DFT results

With PBEsol, we obtain for Al substituting for Ge in MnP-type PdGe (Pnma) (1 in 16) a substitution energy of -0.65 eV.
Calculations on Sn incorporated on the Al sublattice in ordered In<sub>0.5</sub>Al<sub>0.5</sub>Sb (P3m1, no. 156) (biaxial ε<sub>∥</sub> = -1.2% on (0001), doping level 1/9) with PBE+D3(BJ) (remark: doubtful: it includes the strain energy of another functional's geometry) yield a substitution energy of 0.68 eV.
With PET-OMat-S+D3(BJ) (machine-learned potential), we obtain for Cu incorporated on the Mg sublattice in orthorhombic magnesium silicon nitride (substitution level 1/8) a substitution energy of 3.72 eV.
Calculations on Mn on a lattice site in bcc molybdenum (substitution level 1/32) with PET-OMat-S (machine-learned potential) yield a substitution energy of 0.49 eV.